AsLa₂PPd₄Sb₂ (P2₁/m), superlattice period 2 + 2 / PET-OMat-S (machine-learned potential) / Voigt–Reuss–Hill shear modulus 26.86 GPa / aggregate Young's modulus Y (VRH) 73.99 GPa / isotropic Poisson ratio (VRH) 0.377 / vL (polycrystal) 4.061 km s⁻¹ / isotropic aggregate VS 1.804 km s⁻¹ / ΘD (elastic) 219.0 K
Al₂NiPdTc₂Ti₂ (P4̄m2), superlattice period 1 + 1 / PET-OMat-S (machine-learned potential) / Voigt–Reuss–Hill shear modulus 88.57 GPa / aggregate Young's modulus Y (VRH) 228.0 GPa / isotropic Poisson ratio (VRH) 0.287 / vL (polycrystal) 6.292 km s⁻¹ / isotropic aggregate VS 3.439 km s⁻¹ / ΘD (elastic) 472.0 K
AuCdPd₄W₂ (R3̄m), superlattice period 1 + 1 / PET-OMAD-S (machine-learned potential) / Voigt–Reuss–Hill shear modulus 48.86 GPa / aggregate Young's modulus Y (VRH) 135.1 GPa / C11 271.0 GPa / C12 191.4 GPa / C13 123.2 GPa / C33 306.2 GPa
V2Ru4ZnSi (P4/mmm), 1 + 1 superlattice / PET-OMat-S (machine-learned potential) / Voigt–Reuss–Hill shear modulus 111.1 GPa / aggregate Young's modulus Y (VRH) 288.7 GPa / isotropic Poisson ratio (VRH) 0.300 / vL (polycrystal) 6.437 km s⁻¹ / isotropic aggregate VS 3.443 km s⁻¹ / ΘD (elastic) 483.4 K
Ag₃Ba₄Cu₃ (P2₁/m), superlattice period 2 + 2 / PET-OMat-S (machine-learned potential) / Voigt–Reuss–Hill shear modulus 11.46 GPa / aggregate Young's modulus Y (VRH) 29.84 GPa / isotropic Poisson ratio (VRH) 0.302 / vL (polycrystal) 2.710 km s⁻¹ / isotropic aggregate VS 1.444 km s⁻¹ / ΘD (elastic) 151.1 K
Cu₂InSn (P6̄m2), superlattice period 1 + 1 / PET-OMAD-S (machine-learned potential) / Voigt–Reuss–Hill shear modulus 26.39 GPa / aggregate Young's modulus Y (VRH) 71.70 GPa / highest zone-center phonon frequency of the computed cell 238.1 cm⁻¹ / isotropic Poisson ratio (VRH) 0.358 / vL (polycrystal) 3.811 km s⁻¹ / isotropic aggregate VS 1.790 km s⁻¹
BaCa₂Cd₂Zn₂ (R3̄m) / PET-MAD-S 1.6 (machine-learned potential) / Voigt–Reuss–Hill shear modulus 11.76 GPa / aggregate Young's modulus Y (VRH) 31.06 GPa / C11 52.81 GPa / C12 26.98 GPa / C13 22.08 GPa / C33 28.69 GPa
LuN₄Ta₂Y (P3̄m1), superlattice period 1 + 1 / MACE-MPA-0 (machine-learned potential) / Voigt–Reuss–Hill shear modulus 174.0 GPa / aggregate Young's modulus Y (VRH) 435.6 GPa / highest zone-center phonon frequency of the computed cell 641.7 cm⁻¹ / isotropic Poisson ratio (VRH) 0.252 / vL (polycrystal) 6.598 km s⁻¹ / isotropic aggregate VS 3.800 km s⁻¹
Ru₃Ta₂Ti₂W (P4/mmm), superlattice period 4 + 4 / PET-MAD-S 1.6 (machine-learned potential) / Voigt–Reuss–Hill shear modulus 80.71 GPa / aggregate Young's modulus Y (VRH) 210.5 GPa / C11 297.8 GPa / C12 115.8 GPa / C13 115.6 GPa / C33 320.3 GPa
AuCuLa₂Pt₂Zn₄ (P4̄m2), superlattice period 1 + 1 / PET-OMAD-S (machine-learned potential) (remark: doubtful: it relaxed to a cell whose proportions differ from the given one's by over 8%) / Voigt–Reuss–Hill shear modulus 14.93 GPa / aggregate Young's modulus Y (VRH) 42.54 GPa / highest zone-center phonon frequency of the computed cell 203.0 cm⁻¹ / isotropic Poisson ratio (VRH) 0.425 / vL (polycrystal) 3.296 km s⁻¹ / isotropic aggregate VS 1.193 km s⁻¹
Pd2AlGa (P4/mmm), 2 + 2 superlattice / HSE06 (remark: doubtful: the k-mesh, or the interpolation on it, may be too coarse) / Voigt–Reuss–Hill shear modulus 40.05 GPa / aggregate Young's modulus Y (VRH) 110.7 GPa
LiSbSrTe₃ (P2₁/m) / PET-OMAD-S (machine-learned potential) / Voigt–Reuss–Hill shear modulus 15.50 GPa / aggregate Young's modulus Y (VRH) 39.86 GPa / highest zone-center phonon frequency of the computed cell 339.6 cm⁻¹ / isotropic Poisson ratio (VRH) 0.286 / vL (polycrystal) 3.110 km s⁻¹ / isotropic aggregate VS 1.704 km s⁻¹